Computed values

Fe2Co3Ni3 intermetallic in P-4m2, No. 115 / DFT (PBE) / volume per atom 11.1 Å3/atom
ZrMo3Fe3Ge6 (zirconium molybdenum iron germanide) in Cmm2, No. 35 / DFT (PBEsol) (remark: not the ground state) / total magnetic moment per atom 0.56 μB per atom